At the PBE0-D3(BJ)/SMD//B3LYP-D4 level, the aqueous reaction Si(OH)2(OSiH3)(CH2CH2CH2NH2) + H3PO4 → Si(OH)2(OP(O)(OH)2)(CH2CH2CH2NH2) + SiH3(OH) (undissociated molecules at 1 mol/L in pure water, no explicit solvent) (remark: checked against only a few measurements) shows a Gibbs energy of reaction at 25 °C of -45.8 kJ/mol. At the PBE0-D3(BJ)/SMD//B3LYP-D4 level, the aqueous reaction SiF3(CH2SiH3) + NH2OH → SiH3(CH3) + SiF3(ONH2) (undissociated molecules at 1 mol/L in pure water, no explicit solvent) (remark: checked against only a few measurements) shows a Gibbs energy of reaction at 25 °C of -56.2 kJ/mol. At the ωB97M-V/C-PCM//B3LYP-D4 level, the aqueous reaction CH3C(O)OOH + Si(OH)3(SiH(SiH3)2) → CH3COOH + Si(OH)3(OSiH(SiH3)2) (undissociated molecules at 1 mol/L in pure water, no explicit solvent) (remark: checked against only a few measurements) shows a Gibbs energy of reaction at 25 °C of -522.8 kJ/mol. According to ωB97M-V/C-PCM//B3LYP-D4, the conversion of Si(CH3)2(OSiH3)(CH2CH2CF3) and H3PO4 to Si(CH3)2(CH2CH2CF3)(OP(O)(OH)2) and SiH3(OH) in aqueous medium (undissociated molecules at 1 mol/L in pure water, no explicit solvent) (remark: checked against only a few measurements) has a Gibbs energy of reaction at 25 °C of 11.4 kJ/mol. At the r2SCAN-D4/SMD//B3LYP-D4 level, the aqueous reaction with reactants H2O and Hf(OH)3(OHfF3) and products HfF3(OH) and Hf(OH)4 (undissociated molecules at 1 mol/L in pure water, no explicit solvent) (remark: checked against only a few measurements) shows a Gibbs energy of reaction at 25 °C of 10.5 kJ/mol. At the ωB97M-V/C-PCM//B3LYP-D4 level, the aqueous reaction with reactants HF and Si(NH2)3(NHSiF3) and products SiF4 and Si(NH2)4 (undissociated molecules at 1 mol/L in pure water, no explicit solvent) (remark: checked against only a few measurements) shows a Gibbs energy of reaction at 25 °C of -34.6 kJ/mol. According to PBE0-D3(BJ)/SMD//B3LYP-D4, the aqueous reaction HF + H10F2N4Si4 (SMILES F[Si]1(F)N[SiH2]N[SiH2]N[SiH2]N1) → SiF3(NHSiH2NHSiH2NHSiH2NH2) (undissociated molecules at 1 mol/L in pure water, no explicit solvent) (remark: checked against only a few measurements; the continuum hydrates HF too weakly) has a Gibbs energy of reaction at 25 °C of -31.0 kJ/mol. At the LC-ωPBE-D3(BJ)/SMD//B3LYP-D4 level, the aqueous reaction SiF3(Ge(GeH3)3) + H2O → SiF3(OH) + GeH(GeH3)3 (undissociated molecules at 1 mol/L in pure water, no explicit solvent) (remark: checked against only a few measurements) shows a Gibbs energy of reaction at 25 °C of -77.8 kJ/mol.